Task: estimate the r²SCAN + T-matrix and Boltzmann transport result for a Ti dopant on a C site (Ti_C) in 4H-silicon carbide (4H polytype, C(h) site, +1 charge state, 1 unpaired electron, off-site Ti akin to an interstitial adjacent to a vacancy, 1×10^20 cm⁻³ defects, no phonon–carrier scattering) (remark: this method missed its lab check on dopants that give free carriers; the defect's scattering is probably a little low; leaves out scattering by the defect's spin or reorientation).
Answer: κ_lat perpendicular to c at 300 K 166 W m-1 K-1 and phonon thermal conductivity parallel to the c-axis at T = 300 K 150 W m-1 K-1